1. hexagonal boron nitride, substitutional Be impurity at the B site next to a N vacancy, at the measured lattice, charge -1, spin 1/2, about C2v symmetry, nucleus: B with 3 N at 1.40 to 1.46 Å, 2.59 Å from the atom with the most spin, mean of 2 alike: DD-PBE0 on HSE06 geometries a_iso(¹¹B) 1.80 MHz, axial part b of the boron-11 hyperfine tensor (where A∥ = a + 2b) 1.28 MHz, nuclear quadrupole coupling constant of ¹¹B 3.68 MHz, Voronoi spin population of the atom 0.020 electrons